First-principles data

| compound | space group | case | functional | remark | result |
|---|---|---|---|---|---|
| Hf3ZrFe4 | P4/mmm | - | HSE06 | doubtful | electronic DOS in a window of about ±0.2 eV centered on the Fermi energy 0.129 states/eV per atom |
| Pt4Cu5(100) surface | #139 | 11.8 Å thick film | HSE06 | - | electronic DOS in a window of about ±0.2 eV centered on the Fermi energy 0.365 states/eV per atom |
| PtPd3Ni4 | #139 | - | r2SCAN+rVV10 | - | electronic DOS in a window of about ±0.2 eV centered on the Fermi energy 1.195 states/eV per atom; spin polarization near the Fermi level -75.82 %; largest on-site spin moment 0.953 μB |
| CrMnIrSi(110) surface | #216 | 8.2 Å thick film | r²SCAN | doubtful | electronic DOS in a window of about ±0.2 eV centered on the Fermi energy 0.472 states/eV per atom; spin polarization near the Fermi level 76.61 %; largest on-site spin moment 3.834 μB |
| MoRuGe | P-6m2 | (11-20) surface, 10.5 Å film | HSE06 | - | electronic DOS in a window of about ±0.2 eV centered on the Fermi energy 0.544 states/eV per atom |
| TiV3C2P2 | #156 | - | HSE06 | - | electronic DOS in a window of about ±0.2 eV centered on the Fermi energy 0.282 states/eV per atom |
| Cr2Rh2C | R-3m | (10-11) surface, 9.3 Å film | r²SCAN | doubtful | electronic DOS in a window of about ±0.2 eV centered on the Fermi energy 0.846 states/eV per atom; spin polarization near the Fermi level 8.60 %; largest on-site spin moment 2.334 μB |
| Ca3InGa(001) surface | #63 | 7.9 Å thick film | HLE17 | doubtful | electronic DOS in a window of about ±0.2 eV centered on the Fermi energy 0.836 states/eV per atom |